formula, symmetry, system, method, remark, result
orthorhombic TiNbO4, Pmma, -, HSE06 hybrid DFT, -, net magnetization 0.17 Bohr magnetons per atom
orthorhombic HfSnO4, Pmn2_1, "La_Hf center, substituted fraction x = 1/4", DFT (PBEsol), doubtful, cell spin magnetic moment 0.267 μ_B; max. atomic spin moment ms 0.029 μ_B
orthorhombic NbMo5PtAg, Pmm2, "neutral Mo_Ag center, 32-atom supercell", HSE12, -, DOS near EF (about ±0.4 eV) 0.663 states/eV per atom
orthorhombic Sr3GeO, Pnma, "(001)-oriented surface, 3.5 Å thick layer", HSE06 hybrid DFT, -, theoretical VBM–CBM gap 0.35 eV
orthorhombic Cd4HgS3Se2, Imm2, "(010)-oriented surface, 10.5 Å thick layer", DFT-LDA, doubtful: it includes the strain energy of another functional's geometry, specific surface energy 0.51 J/m2
orthorhombic Ca3Pt3Cu, Cmcm, "Zn_Cu center, substituted fraction x = 1/6", HSE06 hybrid DFT, doubtful: it includes the strain energy of another functional's geometry, ΔE_sub -0.70 eV
hexagonal MgPd3Au3, P6_3/m, "Cu_Pd center, substituted fraction x = 1/12", HSE06 hybrid DFT, -, DOS near EF (about ±0.4 eV) 0.246 states/eV per atom
tetragonal USbTe, P4/nmm, "neutral V_Sb center, 24-atom supercell", BEEF-vdW, doubtful, cell spin magnetic moment 22.11 μ_B